First-principles data

* rhombohedral CaCu₂Si (space group R3̄m): BEEF-vdW DOS within ~0.2 eV of E_F 0.336 states/eV per atom, Fermi velocity averaged over the Fermi surface 6.780 10⁵ m/s
* orthorhombic LaMn₂Ge₂N (space group Cmmm): r²SCAN DOS within ~0.4 eV of E_F 0.484 states/eV per atom, polycrystalline shear modulus in the Voigt-Reuss-Hill approximation 65.69 GPa, isotropic Young's modulus in the Voigt–Reuss–Hill (VRH) scheme 159.3 GPa, highest spin moment of any atom 3.109 Bohr magnetons, Voigt-Reuss-Hill Poisson ratio ν_VRH 0.212, longitudinal acoustic velocity (polycrystalline average) 5.049 km/s